Calculated properties

Within r²SCAN ΔSCF on r²SCAN+rVV10 geometries, a surface Si atom (bonded to 3 Si, and to O of the adsorbate; 2.0 Å below the adsorbate-free surface's top heavy atom) beside reacted H2O2 (split into 2 × OH (on Si)) on (110) face of silicon whose topmost atoms each carry a single hydrogen atom (surface coverage 0.80 nm⁻²) (remark: other products may be lower) is found to have a BE(Si 2p3/2) relative to E_vac of the surface prior to adsorption (single-line experimental calibration) of 104.65 eV, a XPS chemical shift of Si 2p3/2 from the substrate component of 0.77 eV, an initial-state term of ΔEB(Si 2p3/2) relative to the substrate line of 0.44 eV and a final-state contribution to the Si 2p3/2 core-level shift relative to the substrate peak of 0.33 eV.